manganese ditelluride [Pnnm] | DFT (PBEsol) | density of electronic states g(E) within roughly 0.2 eV on either side of the Fermi level: 0.361 states/eV per atom | max. atomic spin moment ms: 1.516 Bohr magnetons; vs lab value: MnTe2 (cubic, Pa-3): ordered moment 5 μB (for Mn, 4.2 K)
Zr3TaSi2 [P-3m1] | r2SCAN meta-GGA | density of electronic states g(E) within roughly 0.2 eV on either side of the Fermi level: 0.555 states/eV per atom
GeSiC [Ima2] | r2SCAN+D3(BJ) | density of electronic states g(E) within roughly 0.2 eV on either side of the Fermi level: 0.347 states/eV per atom
CrB-type yttrium monosilicide | rMGGAC | density of electronic states g(E) within roughly 0.2 eV on either side of the Fermi level: 0.447 states/eV per atom | Fermi-surface average of vF: 5.024 10⁵ m/s
SrMnZnAs [P4/nmm], with the lattice vectors of SrMnZnP | r2SCAN meta-GGA | density of electronic states g(E) within roughly 0.2 eV on either side of the Fermi level: 0.499 states/eV per atom | spin polarisation near the Fermi level: -21.99 % | max. atomic spin moment ms: 2.235 Bohr magnetons
yttrium(III) phosphide [Cmcm] | WC | density of electronic states g(E) within roughly 0.2 eV on either side of the Fermi level: 0.109 states/eV per atom
NiMo2Si2 [C2/m], ε_[001] = +2%, uniaxial | r2SCAN meta-GGA | density of electronic states g(E) within roughly 0.2 eV on either side of the Fermi level: 0.434 states/eV per atom | strain energy per atom: 3.167 meV per atom | uniaxial stress (tension positive): 4.090 GPa
AuPb [P6_3/mmc] | HSE06 hybrid DFT | density of electronic states g(E) within roughly 0.2 eV on either side of the Fermi level: 0.344 states/eV per atom | Fermi-surface average of vF: 11.82 10⁵ m/s | Voigt–Reuss–Hill shear modulus: 15.94 GPa | E_VRH: 44.28 GPa | elastic stiffness constant C11: 77.22 GPa | elastic stiffness constant C12: 61.75 GPa